* (V_O + H) complex near the interface of a HfO2/SiO2 stack on a Si(001) substrate, 0.1 Å into the amorphous SiO2 from interface 1, the upper (001) face of silicon against SiO2: HSE06 (remark: one site in one model; shallow levels aren't counted) q(EF = E_VBM), Si 1 e, stable charge q with the Fermi energy at the bottom of the Si conduction band -1 e